The band of the twist of NH2 bonded to Hf and Si (mixed with the wag of NH2 bonded to Hf and Si; the higher in wavenumber of 2 such; one mode per cell) at the reacting site after the step N-HfCl2(NH2)* + NH3 → N-HfCl(NH2)2* + HCl (earlier: HfCl4 binds at N-H and loses Cl as HCl, then NH3 replaces the grafted group's Cl with NH2, releasing HCl) on β-phase Si$_{3}$N$_{4}$ (0001) surface with areal densities of 6.0 NH$_{2}$/nm² and 6.0 NH/nm² (1.5 nm² surface cell) was studied in r2SCAN+rVV10 (remark: not checked against measurements; the product may have lower forms), where its absolute IR intensity A per cell (E-field perpendicular to the surface) equals 12 km/mol.

The band of the antisymmetric C-H stretch of CH3 bonded to Ru and Si (2 modes per cell) at the reacting site after the step SiHMe3 → SiMe3* + H* on Ru(0001) (clean) (1.0 nm² surface cell) was studied in rev-vdW-DF2 (remark: not checked against measurements; the product may have lower forms), where its absolute IR intensity A per cell (E-field perpendicular to the surface) equals 0.0 km/mol.

Within rev-vdW-DF2, the band of the bend of OH bonded to Hf and Si (the higher in wavenumber of 2 such; one mode per cell) at the reacting site before the step Hf-O-H* + SiMe3(NMe2) → Hf-O-SiMe3* + HNMe2 (earlier: HfCl4 binds at O-H and loses Cl as HCl, then H2O replaces the grafted group's Cl with OH, releasing HCl (three times)) on α-cristobalite SiO$_{2}$(101) with a single-silanol density of 4.9 nm⁻² (1.6 nm² surface cell) (remark: not checked against measurements) is found to have an absolute IR intensity A per cell (E-field perpendicular to the surface) of 0.1 km/mol.

The band of the rock of CH3 bonded to Si (mixed with the rock of CH3 bonded to Mo and Si; the higher in wavenumber of 2 such; one mode per cell) at the reacting site before the step Cl* + SiMe3* → SiMe3Cl (earlier: SiMe3Cl dissociates at its bond to Cl) on Mo(110) (clean) (1.1 nm² surface cell) was studied in r2SCAN+rVV10 (remark: not checked against measurements), where its absolute IR intensity A per cell (E-field perpendicular to the surface) equals 0.0 km/mol.

The band of the Si-C stretch of CH3 bonded to Si (one mode per cell) at the reacting site after the step SiH3CH3(g) → SiH3* + CH3* (at the two atoms of one dimer (bare Si and bare Si)) on otherwise H-covered Si(001)-2×1 (2.4 nm² cell) was studied in PBEsol (remark: not checked against measurements; the product may have lower forms), where its absolute IR intensity A per cell (E-field perpendicular to the surface) equals 3.3 km/mol.

The band of the W-F stretch of F bonded to W (mixed with the bend of OH bonded to Ga and W; the higher in wavenumber of 2 such; one mode per cell) at the reacting site after the step O-H* + WF6 → O-WF5* + HF on amorphous InGaZnO4 with 6.9 OH per nm² (1.2 nm² cell) was studied in r2SCAN+rVV10 (remark: not checked against measurements; one small patch, and a learned potential made the glass; the product may have lower forms), where its absolute IR intensity A per cell (E-field perpendicular to the surface) equals 43 km/mol.

The band of the bend of NH bonded to two Hf and Mo (the higher in wavenumber of 2 such; one mode per cell) at the reacting site after the step N-H* + MoO2Cl2 → N-MoO2Cl* + HCl on m-HfO$_{2}$(001), aminated, with bridging NH$_{2}$ and bridging OH densities of 3.8 and 3.8 per nm² respectively (1.1 nm² surface cell) was studied in PBEsol (remark: not checked against measurements; the product may have lower forms; rough, from few k-points), where its IR intensity per cell summed over both in-plane directions equals 15 km/mol.